crystal; method; d_C–O of the adsorbed species [Å]
Al(C2H5)(CH3O) adsorbed on the (110) facet of Al3Ta with Al as the terminating layer; rev-vdW-DF2; 1.44